## perovskite BaTiO3 with 2 La substituting for Ba and 1 Ba vacancy per 8 formula units, stress-free monoclinic Cm phase, most stable ordering found, pseudocubic frame with a ≤ b ≤ c
PBEsol results
remark: the same calculation in PBEsol on the r2SCAN+rVV10 structure missed its lab check
a-axis high-frequency permittivity ε_∞: 6.28
high-frequency relative permittivity ε_∞ in the b direction: 6.31
optical dielectric constant along the c axis: 6.31